First-principles data

Q: What does DFT-PBE give for CsCaNi<sub>4</sub>As<sub>4</sub> in P4/mmm?
A: The theoretical density is 5.81 g/cm³, the formation energy ΔE<sub>cp</sub> relative to the most competing phases is 11 meV per atom, the energy of cohesion is 3.87 eV per atom and the N(E<sub>F</sub>) is 0.66 per eV per atom.